{"formula": "α-cristobalite SiO2(101) with 4.9 single silanols per nm²", "case": "reaction O-H* + SiMe3Cl + MeNH2 → O-SiMe3* + MeNH2·HCl (first ligand exchange), 1.63 nm² cell", "xc": "HSE06-D3(BJ)//r2SCAN+rVV10", "remark": "r2SCAN+rVV10 missed its lab check on barriers", "ΔE‡ (from the adsorbed state) [eV]": 0.79, "transition state energy with respect to the isolated reactants [eV]": -0.68, "Ea,rev (from adsorbed products) [eV]": 1.64, "maximum uphill energy along the full pathway through desorption, from any state to any later one [eV]": 1.46}
{"formula": "(111) surface of silicon with one Br atop every top-layer Si atom", "case": "etch step (*Si)2SiBr2 → the surface without it + SiBr2(g) (SiBr2 leaving; once the site has reacted with 1 HBr), 1.15 nm² surface cell", "xc": "RPBE//r2SCAN+rVV10", "remark": "r2SCAN+rVV10 missed its lab check on barriers; includes the strain of a crowded layer; other bonds change too", "E_act [eV]": 0.43, "reverse activation barrier relative to the adsorbed products [eV]": 1.49, "effective activation energy Ea,eff (largest uphill climb from any state to a later one, desorption included) [eV]": 0.43}